Calculated properties

[PBEsol] TiNbN₂ (P6̄m2, hexagonal), 4 GPa: lowest optical phonon at the zone centre (negative if imaginary) = 210.0 cm⁻¹
[PET-MAD-S 1.6 (machine-learned potential)] SnSb₂Te₄, two-dimensional crystal, +3% in-plane uniaxial strain perpendicular to the shortest lattice vector: energy relative to the unstrained cell = 3.417 meV/atom, uniaxial stress, positive in tension = 1.547 N/m
[rev-vdW-DF2] PtSiCSn (P3m1, trigonal), (0001) biaxial strain, ε = -0.75%: calculated band gap = 0.0 eV
[PBE+D3(BJ)] BiNbC₂ (P6₃mc, hexagonal), 1 GPa: lattice constant a = 3.454 Å, lattice constant c = 14.03 Å, density = 7.466 g/cm³, mean distance to the nearest neighbour = 2.117 Å
[PBEsol] CdGeAs4P2 (P-6m2), at 12 GPa: change in volume = -10.62 %
[PET-MAD-S 1.6 (machine-learned potential)] Heusler LiAg₂Sn (Fm3̄m, cubic) (remark: without LO-TO splitting): highest zone-center phonon frequency = 266 cm⁻¹
[PBEsol] PtRuGeSi (Pm, monoclinic): density = 11.25 g/cm³, mean distance to the nearest neighbour = 2.445 Å, lattice constant a = 5.729 Å, lattice constant b = 3.199 Å, lattice constant c = 6.390 Å, β of the conventional cell = 90.09 °
[r²SCAN] In₃PAs₂ (I4̄m2, tetragonal): energy relative to the C2221 order = 1.566 meV/atom
[Tersoff (force field)] Ge7Si (P3m1), +2% biaxial strain in the (0001) plane: volume = 23 Å³ per atom
[PET-OMat-S (machine-learned potential)] GeSi₃ (R3m, rhombohedral), (0001) biaxial strain, ε = +1%: lowest optical phonon at the zone centre (negative if imaginary) = 94.90 cm⁻¹
[LDA] GaBSb2 (C2/m): lowest optical phonon at the zone centre (negative if imaginary) = 69.26 cm⁻¹
[PBE] SiO₂ (P6₂22, hexagonal), +2% equibiaxial strain in (112̄0), other strain components zero: mean electron effective mass = 0.50 electron masses [measured: SiO2 (amorphous): electron mass = 0.5 m_e (film, tunnelling effective mass, thermally grown thin oxide, Fowler-Nordheim tunnelling)]
[SevenNet-l3i5 (machine-learned potential)] MnFe₂Pt₄Co₅ (Pmmm, orthorhombic): volume = 13 Å³ per atom
[rVV10] HfPtSe₄ (P2/m, monoclinic): bulk modulus = 38 GPa
[PET-OMat-S (machine-learned potential)] zinc-blende MnN (F-43m), -1% biaxial strain in the (110) plane: lowest optical phonon at the zone centre (negative if imaginary) = 553.2 cm⁻¹
[PBEsol] Ti₂N₂O (Cmc2₁, orthorhombic), [100] axis strained uniaxially by +1.5%: longest distance from O to its first shell of neighbours = 1.817 Å, mean transverse strain = -0.667 %